{"formula": "ZnCdAg2", "sg": "P4/mmm, no. 123", "xc": "r2SCAN+rVV10", "bulk modulus B [GPa]": 104}
{"formula": "GaSiSe3", "sg": "R-3, no. 148", "xc": "r2SCAN+rVV10", "bulk modulus B [GPa]": 37}
{"formula": "AlCa3As3", "sg": "Pnma, no. 62", "xc": "r2SCAN+rVV10", "bulk modulus B [GPa]": 52}
{"formula": "GST-124", "sg": "R3m, no. 160", "xc": "r2SCAN+rVV10", "bulk modulus B [GPa]": 33}
{"formula": "Pd4MgCs7I24", "sg": "Cm, no. 8", "xc": "r²SCAN", "bulk modulus B [GPa]": 11}
{"formula": "ZnLa2Sb4", "sg": "P-4m2, no. 115", "xc": "r2SCAN+rVV10", "bulk modulus B [GPa]": 62}
{"formula": "C15 Fe2Zr", "sg": "Fd-3m, no. 227", "xc": "r²SCAN", "bulk modulus B [GPa]": 135, "lab value": "bulk modulus 148.2 GPa"}
{"formula": "In3Ba2Li", "sg": "Cm, no. 8", "xc": "r2SCAN+rVV10", "bulk modulus B [GPa]": 29}
{"formula": "Re3Y2Si5", "sg": "P4/mnc, no. 128", "xc": "r²SCAN", "bulk modulus B [GPa]": 174}
{"formula": "CuIrLa", "sg": "Imma, no. 74", "xc": "r²SCAN", "bulk modulus B [GPa]": 130}
{"formula": "GaSiTe", "sg": "R-3m, no. 166", "xc": "r²SCAN", "bulk modulus B [GPa]": 25}
{"formula": "InNbS2", "sg": "P-6m2", "xc": "r2SCAN+rVV10", "bulk modulus B [GPa]": 62}
{"formula": "In4PdSr", "sg": "Cmcm, no. 63", "xc": "r2SCAN+rVV10", "bulk modulus B [GPa]": 60}
{"formula": "Sb8S3", "sg": "R-3m, no. 166", "xc": "r2SCAN+rVV10", "bulk modulus B [GPa]": 38}
{"formula": "C4N6", "sg": "Cmce, no. 64", "xc": "r²SCAN", "bulk modulus B [GPa]": 6}
{"formula": "SnGeSi2", "sg": "I-42d, no. 122", "xc": "r²SCAN", "bulk modulus B [GPa]": 73}